Calculated properties

Crystal & Space group & Functional & Remark & Result \\
\hline
GdCu5In & Pnma & r²SCAN & - & volume 15.3 Å³/atom \\
Li$_{2}$PtS$_{3}$ & C2/m & r2SCAN+rVV10 & - & density 5.20 g/cm³; energy above competing phases 44 meV/atom; cohesive energy 4.03 eV/atom \\
Si$_{2}$O$_{3}$Br$_{2}$ & C2 & rev-vdW-DF2 & - & calculated excess of a free layer's least direct gap over its band gap 0.00 eV; depth of a free layer's highest filled level below the vacuum's 7.59 eV; step in the vacuum level across a free layer 0.00 eV; calculated excess of a free layer's band gap over the crystal's 0.43 eV; net moment of a free layer 0 μB per nm² \\
ordered Rb$_{0.5}$K$_{1.5}$PtC$_{2}$ & P$\bar{3}$m1, #164 & r2SCAN+rVV10 & - & formation energy -0.13 eV/atom \\
CsLaNb2O7 & P4/mmm & r²SCAN & - & density 5.47 g/cm³; energy above competing phases 11 meV/atom; cohesive energy 6.48 eV/atom \\
Gd$_{2}$UO$_{4}$N & R3m & r²SCAN & - & density 9.52 g/cm³; energy above competing phases 58 meV/atom; cohesive energy 6.96 eV/atom \\
Rb$_{4}$BaCdO$_{4}$ & Cmc2$_{1}$ & r²SCAN & - & formation energy -1.46 eV/atom \\
Tl$_{2}$GdInTe$_{4}$ & I$\bar{4}$2m & r2SCAN+rVV10 & the magnetic order is undecided & largest atomic moment 7.05 μB; magnetisation 0.31 T; lead of parallel spins over the best other order 0.0 meV per magnetic atom \\